We ran r2SCAN+rVV10 with HSE06 band edges on Fm-3m Ag(111) on Fm-3m BaTe(100) (remark: this method failed a lab check: a barrier's change between two metals on one substrate) and found that its n-type barrier height is 0.478 eV and its p-type barrier height is 1.57 eV.

We ran r2SCAN+rVV10 with HSE06 band edges on Pt(111) [Fm-3m] on ZnS(111)A [F-43m], lattice match 3 (remark: this method failed a lab check: a barrier's change between two metals on one substrate) and found that its n-type barrier height is 2.20 eV and its p-type barrier height is 1.20 eV. As measured, Pt on ZnS has a Schottky barrier for electrons of 1.84 eV (300 K, n-type; average where reported values spread).

We ran r2SCAN+rVV10 with HSE06 band edges on In(110) [I4/mmm] on LiZnN(110) [F-43m] (remark: this method failed a lab check: a barrier's change between two metals on one substrate) and found that its n-type barrier height is 0.473 eV and its p-type barrier height is 1.43 eV.

We ran r2SCAN+rVV10 with HSE06 band edges on Au(100) [Fm-3m] on CaS(100) [Fm-3m] (remark: this method failed a lab check: a barrier's change between two metals on one substrate) and found that its n-type barrier height is 1.46 eV and its p-type barrier height is 1.94 eV.

When Ni3B(010) [Pnma] on ZnCN2(110) [I-42d] is calculated with r2SCAN+rVV10 with HSE06 band edges (remark: this method failed a lab check: a barrier's change between two metals on one substrate), the n-type barrier height is 2.61 eV and the p-type barrier height is 2.31 eV.

We ran r2SCAN+rVV10 with HSE06 band edges on TaN(100) [Fm-3m] on BaS(100) [Fm-3m] (remark: this method failed a lab check: a barrier's change between two metals on one substrate) and found that its n-type barrier height is 0.111 eV and its p-type barrier height is 2.95 eV.

When Cr2AlC(0001) [P6_3/mmc] on Bi4Ge3O12(100) [I-43d] is calculated with r2SCAN+rVV10 with HSE06 band edges (remark: this method failed a lab check: a barrier's change between two metals on one substrate), the n-type barrier height is 1.71 eV and the p-type barrier height is 2.87 eV.

We ran r2SCAN+rVV10 with HSE06 band edges on ZrMo2(100) [Fd-3m] on La2Si2O7(011) [P2_1/c] (remark: this method failed a lab check: a barrier's change between two metals on one substrate) and found that its n-type barrier height is 2.80 eV and its p-type barrier height is 4.15 eV.

We ran r2SCAN+rVV10 with HSE06 band edges on Ti(0001) [P6_3/mmc] on Ba5Ta4O15(0001) [P-3m1] (remark: this method failed a lab check: a barrier's change between two metals on one substrate) and found that its n-type barrier height is 0.421 eV and its p-type barrier height is 3.93 eV.

When Ti5Si4(001) [P4_12_12] on Ca4Bi2O(001) [I4/mmm] is calculated with r2SCAN+rVV10 with HSE06 band edges (remark: this method failed a lab check: a barrier's change between two metals on one substrate), the n-type barrier height is 1.08 eV and the p-type barrier height is -0.155 eV.

When Ccce AuSn4(001) on P63/mmc BN(0001) is calculated with r2SCAN+rVV10 with HSE06 band edges (remark: this method failed a lab check: a barrier's change between two metals on one substrate), the n-type barrier height is 2.97 eV and the p-type barrier height is 2.55 eV.

We ran r2SCAN+rVV10 with HSE06 band edges on TiW(100) [Fd-3m] [bcc (100)] on SnO2(100) [P4_2/mnm] (remark: this method failed a lab check: a barrier's change between two metals on one substrate) and found that its n-type barrier height is -0.718 eV and its p-type barrier height is 3.57 eV.

We ran r2SCAN+rVV10 with HSE06 band edges on TaAs2(10-1) [C2/m] on CuI(10-10) [P6_3mc] (remark: this method failed a lab check: a barrier's change between two metals on one substrate) and found that its n-type barrier height is 2.14 eV and its p-type barrier height is 0.458 eV.

When TaN(100) [Fm-3m] on YF3(010) [Pnma] is calculated with r2SCAN+rVV10 with HSE06 band edges (remark: this method failed a lab check: a barrier's change between two metals on one substrate), the n-type barrier height is 2.16 eV and the p-type barrier height is 8.15 eV.

When Co(0001) [P6_3/mmc] on BN(0001) [P6_3/mmc] is calculated with r2SCAN+rVV10 with HSE06 band edges (remark: this method failed a lab check: a barrier's change between two metals on one substrate), the n-type barrier height is 2.41 eV and the p-type barrier height is 3.11 eV.

When Fm-3m Al(110) on F-43m SiGe(110) is calculated with r2SCAN+rVV10 with HSE06 band edges (remark: this method failed a lab check: a barrier's change between two metals on one substrate), the n-type barrier height is 0.846 eV and the p-type barrier height is 0.162 eV.

When ZrSi(010) [Cmcm] on MgO(100) [Fm-3m] is calculated with r2SCAN+rVV10 with HSE06 band edges (remark: this method failed a lab check: a barrier's change between two metals on one substrate), the n-type barrier height is 3.66 eV and the p-type barrier height is 3.04 eV.

We ran r2SCAN+rVV10 with HSE06 band edges on Ta(110) on ZrO2(210) (polar orthorhombic hafnia structure) and found that its n-type barrier height is 1.25 eV.

We ran r2SCAN+rVV10 with HSE06 band edges on LaB6(111) [Pm-3m] on Si(111) [Fd-3m] (remark: this method failed a lab check: a barrier's change between two metals on one substrate) and found that its n-type barrier height is 0.497 eV and its p-type barrier height is 0.619 eV.

When Sn(100) [I4_1/amd] on CaO(100) [Fm-3m] is calculated with r2SCAN+rVV10 with HSE06 band edges (remark: this method failed a lab check: a barrier's change between two metals on one substrate), the n-type barrier height is 2.51 eV and the p-type barrier height is 2.81 eV.

When the W(110)–Y2SiO5(−111) (X2 oxyorthosilicate type) interface is calculated with r2SCAN+rVV10 with HSE06 band edges, the n-type barrier height is 2.22 eV.

When ZrH2(101) [I4/mmm] on MgO(100) [Fm-3m] is calculated with r2SCAN+rVV10 with HSE06 band edges (remark: this method failed a lab check: a barrier's change between two metals on one substrate), the n-type barrier height is 2.57 eV and the p-type barrier height is 4.12 eV.

When TbAs(100) [Fm-3m] on SrS(100) [Fm-3m] is calculated with r2SCAN+rVV10 with HSE06 band edges (remark: this method failed a lab check: a barrier's change between two metals on one substrate; 4f levels left out), the n-type barrier height is 1.01 eV and the p-type barrier height is 2.40 eV.

We ran r2SCAN with hybrid band edges on a-Si0.8Al0.2O1.38N0.35 on 4H-SiC (remark: a learned potential made the glass; this method failed a lab check: barrier for electrons) and found that its conduction band discontinuity (Si0.8Al0.2O1.38N0.35 minus 4H-SiC) is 2.27 eV.